First-principles data

Compound & Case & Functional & Remark & Vacuum-level shift upon adsorption (vs. the adsorbate-free surface) [eV] \\
\hline
amorphous SiO2 with 4.1 OH per nm² & intact adsorbed pyridine, coverage 0.69 per nm² & r2SCAN on r2SCAN+rVV10 geometries & one small patch, and a learned potential made the glass; the surface is metastable, as it has a lower form & -0.08 \\